Computed values

Calculations on a Ga atom (with a share of the trapped electrons; neighbours O at 1.84 and 1.84 Å; H at 1.79 Å; nearest metal Ga at 2.31 Å; 1.44 Å from the defect) at an O vacancy holding one H (charge -1; as H on metal; the missing O was bonded to 2 Ga and 1 Zn; nearest metals Ga at 1.4 Å, Ga at 2.0 Å, Zn at 2.0 Å, Ga at 3.3 Å and Ga at 3.5 Å) in Ga-Zn-O in the amorphous phase (Ga:Zn at. ratio 1:1) with HSE06 on r²SCAN geometries (remark: such values missed their lab check; a learned potential made the glass; metals trap two of the electrons; includes a lasting rearrangement of the glass; the sign means little, as η is near 1) yield a C_Q(⁷¹Ga) of 34.5 MHz and a quadrupolar asymmetry of 0.97.
Calculations on a Ga atom (bonded to 5 O; 2.38 Å from the defect) (the higher in coupling of 2 such) at interstitial H (charge +1; as a hydroxyl; nearest metals Ga at 2.4 Å, Ga at 2.4 Å, Zn at 2.4 Å, Ga at 2.8 Å and Zn at 3.1 Å) in amorphous multicomponent oxide with In, Ga and Zn cations in a mole ratio of 1:4:1 with HSE06 on r²SCAN geometries (remark: such values missed their lab check; a learned potential made the glass) yield a C_Q(⁷¹Ga) of 16.6 MHz.
With LAK on r²SCAN geometries, we obtain for a Ga atom (neighbours O at 1.78, 1.84, 1.88 and 1.95 Å; nearest metal Ga at 2.76 Å; 2.45 Å from the defect) at an O vacancy (charge +2; the missing O was bonded to 1 In and 2 Ga; nearest metals Ga at 2.1 Å, Ga at 2.4 Å, In at 2.5 Å, Ga at 3.6 Å and Ga at 3.6 Å) in In-Ga-O in the amorphous phase (In:Ga at. ratio 1:5) (remark: such values missed their lab check; a learned potential made the glass; includes a lasting rearrangement of the glass) a C_Q(⁷¹Ga) of 26.9 MHz and a quadrupolar asymmetry of 0.67.
Calculations on a Ga atom (bonded to 4 O at 1.81 to 1.86 Å) in amorphous Ga-Zn oxide (Ga:Zn = 5:1) (defect-free, quenched sample 7) with r²SCAN with semicore states (remark: such values missed their lab check; a learned potential made the glass) yield a C_Q(⁷¹Ga) of 9.9 MHz.
With DFT (r2SCAN), we obtain for a Ga atom (bonded to 4 O; 3.26 Å from the defect) at an O vacancy holding one H (charge -1; as H on metal; the missing O was bonded to 3 In and 1 Zn; nearest metals In at 1.8 Å, In at 2.2 Å, Zn at 2.2 Å, In at 2.3 Å and Zn at 3.7 Å) in amorphous multicomponent oxide with In, Ga and Zn cations in a mole ratio of 2:1:2 (remark: such values missed their lab check; a learned potential made the glass; it may ionize in a larger cell; metals trap two of the electrons, and in HSE06 such forms are almost never as stable as charge +1) a C_Q(⁷¹Ga) of 12.9 MHz and a quadrupolar asymmetry of 0.75.
With r²SCAN with semicore states, we obtain for a Ga atom (bonded to 4 O at 1.82 to 1.92 Å) (the higher in coupling of 2 such) in Ga-Zn-O in the amorphous phase (Ga:Zn at. ratio 2:1) (melt-quench model no. 7, without defects) (remark: such values missed their lab check; a learned potential made the glass) a C_Q(⁷¹Ga) of -11.6 MHz.
Calculations on a Ga atom (bonded to 4 O; to 5 O without the defect; 3.27 Å from the defect) at interstitial H (charge -1; as H on metal; nearest metals Ga at 1.5 Å, Ga at 2.8 Å, Ga at 3.0 Å, Ga at 3.3 Å and In at 3.4 Å) in In-Ga-O in the amorphous phase (In:Ga at. ratio 1:2) with HSE06 on r²SCAN geometries (remark: such values missed their lab check; a learned potential made the glass; usually not the lowest form at this charge) yield a C_Q(⁷¹Ga) of 14.4 MHz.
With DFT (r2SCAN), we obtain for a Ga atom (bonded to 4 O; 3.49 Å from the defect) at interstitial H (charge +1; as a hydroxyl; nearest metals Zn at 2.3 Å, Zn at 2.4 Å, Zn at 2.5 Å, Ga at 2.8 Å and Zn at 2.8 Å) in amorphous multicomponent oxide with In, Ga and Zn cations in a mole ratio of 1:3:6 (remark: such values missed their lab check; a learned potential made the glass) a C_Q(⁷¹Ga) of 10.3 MHz and a quadrupolar asymmetry of 0.88.